First-principles data

When tetragonal Ni12MnSb3 [P4/mmm, #123] is calculated with r2SCAN, the volume is 12.2 Å³ per atom.
When hexagonal AuSn (10-11) deposited on tetragonal hafnium oxide (101) is calculated with r²SCAN+rVV10 (remark: this method failed a lab check: work of separation), the work of separation is 0.634 J/m².
We ran a dielectric-dependent hybrid + SOC on the potassium tantalate–Ba0.5Pb0.5Sn0.25Ti0.75O3 heterointerface on a (001) Ba0.5Pb0.5Sn0.25Ti0.75O3 substrate and found that its hole barrier from the first layer into the second is -0.568 eV, its calculated first layer's gap is 3.75 eV and its calculated second layer's gap is 2.89 eV.
When a hexagonal lithium phosphide (0001)/hexagonal cadmium sulfide (0001)A stack is calculated with r²SCAN+rVV10 with HSE06 band edges, the valence offset (film less substrate) is 1.47 eV and the conduction offset (film less substrate) is 0.559 eV.
When Fm-3m Rh(100) on Cmcm Gd3NbO7(010) is calculated with r²SCAN+rVV10 with HSE06 band edges (remark: this method failed a lab check: a barrier's change between two metals on one substrate; 4f levels left out), the electron barrier is 2.10 eV and the hole barrier is 2.16 eV.
When the K0.5Na0.5Ta0.5Nb0.5O3–BiGaO3 heterointerface on a (001) K0.5Na0.5Ta0.5Nb0.5O3 substrate is calculated with a dielectric-dependent hybrid + SOC (remark: this method failed a lab check: barrier for electrons), the electron barrier from the first layer into the second is 0.444 eV.
When a hexagonal cadmium selenide (10-10)/cubic indium antimonide (110) stack is calculated with r²SCAN+rVV10 with HSE06 band edges, the valence offset (film less substrate) is -1.24 eV and the conduction offset (film less substrate) is 0.126 eV.
When tetragonal mercuric iodide (001) deposited on hexagonal boron nitride (0001) is calculated with r²SCAN+rVV10, the work of separation is 0.226 J/m², the shortest distance across is 3.53 Å and the interface dipole is 0.154 eV.
When cubic gallium phosphide (110) deposited on tetragonal barium titanate (100) is calculated with r²SCAN+rVV10, the work of separation is 0.734 J/m², the shortest distance across is 1.98 Å and the interface dipole is 0.461 eV.
When tetragonal molybdenum disilicide (101) deposited on β-YSF (10-10), lattice match 2 is calculated with r²SCAN+rVV10 (remark: this method failed a lab check: work of separation), the work of separation is 1.04 J/m².
When cementite-type Cr3C (011) deposited on aragonite-type lanthanum borate (100) is calculated with r²SCAN+rVV10 (remark: this method failed a lab check: work of separation), the work of separation is 2.17 J/m².
We ran r²SCAN+rVV10 on cubic indium arsenide (111)A deposited on β-PbF2 (111), lattice match 3 and found that its work of separation is 0.688 J/m², its shortest distance across is 2.29 Å and its interface dipole is 0.377 eV.
We ran r²SCAN+rVV10 with HSE06 band edges on an α-Ge3N4 (10-10)/trigonal SrMg2As2 (10-11) stack and found that its valence offset (film less substrate) is -1.47 eV and its conduction offset (film less substrate) is 0.495 eV.
We ran r²SCAN+rVV10 with HSE06 band edges on a monoclinic niobium pentoxide (100)/α-BiTaO4 (010) stack and found that its valence offset (film less substrate) is -0.602 eV and its conduction offset (film less substrate) is -0.709 eV.
When two-layer Re3Se4Cl is calculated with r²SCAN+rVV10, the work of separation is 0.350 J/m², the shear stiffness is 19.8 GPa/nm and the gap between the layers' outermost nuclei is 0.201 Å.
When a bilayer with lead(II) oxide on top of gallium germanium telluride is calculated with r²SCAN+rVV10, the binding energy is 10.8 meV/Å², the spacing is 3.91 Å and the interface dipole is -0.0518 eV.